Computed values

According to rev-vdW-DF2//r²SCAN+rVV10, MoCl5 adsorbed on clean (110) surface of tungsten (1.13 nm² cell) (remark: this method missed its lab check on desorption; a lower, reacted state exists; its electronic state is in doubt) has a molecular adsorption energy (negative if bound) of -6.19 eV.
At the hybrid DFT (HSE06) level, (N₂)_i in amorphous In–Ga–Zn–O (In:Ga:Zn = 1:2:1) (at a site beside a void where it rests at charge 0 as an N2 molecule, with N bonded to no metal, and N bonded to Zn at 2.46 Å, Fermi level at the conduction band minimum, against N2 gas) (remark: a learned potential made the glass; not checked against measurements; without dispersion; one site in one model) shows an energy required to form the defect in charge state 0 of 0.86 eV.